Calculated properties

HgZn5Se2Te4 (P3m1) | MVS | hole conductivity effective mass (directional harmonic mean) 0.429 m₀